PBE0-D3(BJ)//ωB97X-D3(BJ) gives the product complex of the gas-phase protolysis Pt(CH2CHCH2)2 + HCOOH → Pt(CH2CHCH2)(HCOO) + CH3CHCH2 (singlet) (remark: not checked against measurements) an enthalpy at 298 K relative to the separated reactants of -56.6 kJ/mol.
transition-state theory on r²SCAN+rVV10 predicts that the reaction O-H* + Hf(NMe2)4 → O-Hf(NMe2)3* + HNMe2 (Hf(NMe2)4 = tetrakis(dimethylamido)hafnium) at a full inhibitor layer of (dimethylamino)trimethylsilane (bound by SiMe3(NMe2) + H* → SiC3H9* + C2H7N; 2.5 per nm²) on Ru(0001) surface covered by disordered RuO$_2$ with 3.8 OH/nm² (Ru native-oxide model) (1.57 nm² periodic slab, gas held at 10 Pa) (remark: not checked against measurements; a surface atom is drawn up, over an unknown barrier; from a constrained structure, not a true saddle; its electronic state is in doubt; one patch of a glass that a learned potential made; the top may be a constrained point on the way into the layer; with estimated vibrations) has a Arrhenius activation energy of the reaction from the adsorbed state (250 °C) of 1.27 eV, a log10 of the prefactor of the reaction from the adsorbed state in s⁻¹ (250 °C) of 10.0, a log10 of the rate constant of the reaction from the adsorbed state in s⁻¹ (250 °C) of -2.2, a log10 of the reverse rate constant in s⁻¹ (250 °C) of -0.6 and a log10 of the reaction probability per collision (250 °C) of -15.5.
r²SCAN+rVV10 gives the etch step (*O)SiF3 + HBr(g) → *OH + SiBrF3(g) (HBr breaking the last Si-O back bond; once the site has reacted with 2 HF) on α-cristobalite SiO$_2$(101) surface with 4.9 single silanols/nm² (1.63 nm² supercell) a length of the new O-H bond in the product of 0.97 Å.
r²SCAN predicts that the 90° Shockley partial in CdTe in F-43m (Burgers vector 1/6⟨112⟩, line along ⟨110⟩, glide plane (111), lowest core structure found, dipole array with cores 21 Å apart) (remark: not checked against measurements) has a lowest change in an atom's Voronoi volume from the bulk (at the Cd core) of -3.7 % and a highest change in an atom's Voronoi volume from the bulk (at the Cd core) of 15.0 %.